Calculated properties

Calculations on a film, in (110) orientation, of MnMoV2 (thickness ≈ 8 Å, Fe substituted for the outermost Mn) with GGA-PBEsol yield a mean distance to the nearest neighbour of 2.457 Å, a height between the outermost atoms of 6.196 Å and a distance from a replaced site to the nearest atom of the rest of the film of 2.391 Å.
With HSE, we obtain for CaSrBa2Se3S [P1] a volume of 31.5 Å³/atom.
With MACE-MPA-0 (machine-learned potential), we obtain for Al2Ga3InP6 [C2] an elastic Debye temperature of 403.8 K.
Calculations on the (010) surface of La2WN4 [Fddd] (5.3 Å film) with HSE yield an electron affinity of 2.89 eV.
Calculations on Co4Nb3Ta [Pm] with HSE yield a theoretical band gap of 0.00 eV.
With MS-B86bl, we obtain for In4Ca9 [I4/m] (remark: doubtful: it includes the strain energy of another functional's geometry) a formation energy of -0.33 eV/atom.
Calculations on NiPd6Mn [P4/mmm] with r²SCAN (remark: doubtful: the run may have ended in a false, metastable or unconverged electronic or spin state) yield a lattice constant c of 7.746 Å.
Calculations on Cu4NiZr [F-43m] with HISS yield a density of states within about 0.4 eV of the Fermi level of 0.307 states/eV per atom.
With r2SCAN+SOC, we obtain for a neutral vacancy on the Al sublattice (site 1 of 4) in Al2InN2As [Cm] (relative to the pure elements, supercell of 36 atoms) (remark: doubtful: it includes the strain energy of another functional's geometry) a formation energy of 3.08 eV.
With GW (G₀W₀@r2SCAN), we obtain for Mg2AgGaS4 [Fmm2] a median energy of the optical transitions of 8.147 eV.
With HSE, we obtain for the (100) surface of Pt5Cu4 [I4/mmm] (16.1 Å film) a density of states within about 0.2 eV of the Fermi level of 0.449 states/eV per atom.
Calculations on a neutral vacancy on the Cu sublattice in a sheet of copper aluminum telluride (relative to the pure elements, supercell of 36 atoms) with r²SCAN yield a formation energy of 0.22 eV.
With PET-MAD-S 1.6 (machine-learned potential), we obtain for Ga2Ag2Te3Se [Fmm2] a volume of 29.2 Å³/atom.
Calculations on Al substituting for Sn in SnZrCl6 [R-3] (1 in 4) with GGA-PBEsol (remark: doubtful) yield a substitution energy of -0.49 eV.
With r²SCAN, we obtain for RhIr3 [P4/mmm] a lattice constant a of 2.710 Å and a lattice constant c of 7.669 Å.
With GGA-PBEsol, we obtain for CaZrP2 [R3m] an elastic constant C13 of 57.87 GPa, an elastic constant C33 of 155.5 GPa, an elastic constant C44 of 52.72 GPa, a Poisson's ratio (Hill average) of 0.269, a longitudinal speed of sound in a polycrystal of 6.175 km/s and a transverse speed of sound in a polycrystal of 3.473 km/s.
Calculations on vanadium at the Mo position (site 2 of 2) in MoY3O6 [R-3] (1 of 4 replaced) with GGA-PBEsol yield a net spin moment of the cell of 11 μB and a largest spin moment on one atom of 1.832 μB.
Calculations on CuNi3 [R-3m] with PBEsol+SOC yield a density of states within about 0.2 eV of the Fermi level of 1.377 states/eV per atom, a largest spin moment on one atom of 0.601 μB and a largest orbital moment on one atom, in size of 0.047 μB.
Calculations on the Ti3CN2(001) surface [P4/nmm] (12.7 Å thick layer) with r²SCAN yield a surface energy of 1.84 J/m2.
With r²SCAN, we obtain for AgBa4P [P2/m] a lattice constant a of 7.902 Å, a lattice constant b of 4.690 Å, a lattice constant c of 8.278 Å, a density of 3.725 g/cm³, a mean distance to the nearest neighbour of 3.197 Å and a mean distance from P to its 6 nearest neighbours of 3.187 Å.
With r2SCAN+D3(BJ), we obtain for Mo3TaS4Se4 [P1] a density of states within about 0.4 eV of the Fermi level of 0.279 states/eV per atom.
Calculations on Ti at the Zr position in In2Ni3PdZr2 [P-4m2] (1 of 8 replaced) with r²SCAN yield a substitution energy of 0.40 eV.
With rev-vdW-DF2, we obtain for WNb2TaS8 [Imm2] a formation energy of -1.14 eV/atom.
With r²SCAN, we obtain for the MnCuSrSe3(110) surface [Cmcm] (3.7 Å thick layer) a mean distance to the nearest neighbour of 2.470 Å, a distance between the film's outermost nuclei of 2.649 Å and a shortest distance between two atoms of 2.318 Å.
With GGA-PBEsol, we obtain for the (010) surface of Ca2Zn3Al [Cm] (8.9 Å film) a work function of 3.64 eV.
With DFT-LDA, we obtain for PtNiS4 [P-1] a theoretical band gap of 0.00 eV.
Calculations on the (11-20) surface of PdCuSn2 [P-3m1] (6.1 Å film) with r²SCAN yield a surface energy of 0.99 J/m2.
Calculations on C at the B position (4-fold site) in VB3 [C2/m] (1 of 18 replaced) with GGA-PBEsol yield a density of states within about 0.4 eV of the Fermi level of 0.160 states/eV per atom.
With HSE, we obtain for the InLaOSe2(100) surface [P4/nmm] (6.1 Å thick layer) a theoretical band gap of 1.71 eV.
Calculations on S at the Si position (11-fold site) in Al2Fe3Si3 [P-1] (1 of 12 replaced) with PET-OMat-S (machine-learned potential) yield a substitution energy of 1.30 eV.
With r²SCAN, we obtain for a neutral vacancy on the Al sublattice (next to 10 Al) in Al11RuY [P-1] (26-atom host supercell) a density of states within about 0.4 eV of the Fermi level of 0.346 states/eV per atom.
Calculations on a neutral S interstitial in Sb2STe2 [Cm] (30-atom host supercell) with HSE06+D3(BJ) yield a theoretical gap between filled and empty levels of 0.184 eV.